DFT results

According to PBEsol, a two-dimensional structure of ordered In0.5Ga0.5S (+1% biaxial strain in its plane) (remark: doubtful) has an electron affinity of 4.3 eV.

According to LDA, a two-dimensional structure of CdI2 has an electron affinity of 4.0 eV.

According to PBE, a two-dimensional structure of GaS has an electron affinity of 3.8 eV.

At the PW91 level, a two-dimensional structure of ScInSe2Te (remark: doubtful) shows an electron affinity of 4.8 eV.

According to PBE, a two-dimensional structure of PbI2 (+2% biaxial strain in its plane) has an electron affinity of 4.1 eV.

At the PBEsol level, a sheet of WMoTe4 (+0.75% uniaxial strain in its plane, at right angles to a shortest lattice vector) shows an electron affinity of 3.7 eV.

At the PBEsol level, a two-dimensional structure of WMoS2Se2 (+1.6% biaxial strain in its plane) (remark: doubtful) shows an electron affinity of 4.0 eV.

According to HSE06@PBE, a two-dimensional structure of MoS2 (-0.8% biaxial strain in its plane) has an electron affinity of 3.6 eV.

According to LDA, a two-dimensional structure of InS (+0.75% uniaxial strain in its plane, at right angles to a shortest lattice vector) has an electron affinity of 4.8 eV.

According to LDA, a sheet of CdSeMoO6 (-3% biaxial strain in its plane) has an electron affinity of 5.4 eV.

According to HSE06@PBE, a sheet of SnSiS2Se2 (-1.2% biaxial strain in its plane) (remark: doubtful) has an electron affinity of 5.2 eV.

At the LAK level, a two-dimensional structure of ZrTiSn2Se8 shows an electron affinity of 5.3 eV.

At the PBEsol level, a two-dimensional structure of MoSSe (+0.5% uniaxial strain in its plane, at right angles to a shortest lattice vector) (remark: doubtful) shows an electron affinity of 4.4 eV.

According to r2SCAN, a two-dimensional structure of ordered WS1.5Se0.5 (-1.5% uniaxial strain along a shortest lattice vector) (remark: doubtful) has an electron affinity of 3.4 eV.

At the HSE06@PBE level, a two-dimensional structure of ordered Mo0.5W0.5Se2 shows an electron affinity of 3.2 eV.

At the PBE+D4 level, a two-dimensional structure of ordered InSe0.5S0.5 (remark: doubtful) shows an electron affinity of 4.6 eV.

According to r2SCAN, a sheet of ZrSSe (remark: doubtful) has an electron affinity of 5.1 eV.

At the PBE level, a two-dimensional structure of MoSeTe (remark: doubtful) shows an electron affinity of 3.5 eV.

According to LDA, a sheet of SnPtSe4 (-1.2% uniaxial strain in its plane, at right angles to a shortest lattice vector) has an electron affinity of 4.9 eV.

At the WC level, a two-dimensional structure of SnS2 (-0.8% uniaxial strain along a shortest lattice vector) shows an electron affinity of 5.2 eV.

According to HSE06@PBE, a sheet of Hf3SeS5 has an electron affinity of 4.7 eV.

At the PBE level, a two-dimensional structure of GeSSe (remark: doubtful) shows an electron affinity of 5.9 eV.

According to PBE+D3(BJ), a two-dimensional structure of InAl2GaSe6 (+1.2% biaxial strain in its plane) (remark: doubtful) has an electron affinity of 5.3 eV.

At the r2SCAN level, a two-dimensional structure of ordered Ga0.5Al0.5Te (-0.8% biaxial strain in its plane) (remark: doubtful) shows an electron affinity of 3.5 eV.